Q: What does hybrid DFT (HSE06) give for Ba6MgO2Pb (Fm-3m, no. 225)?
A: The calculated band gap is 0.00 eV.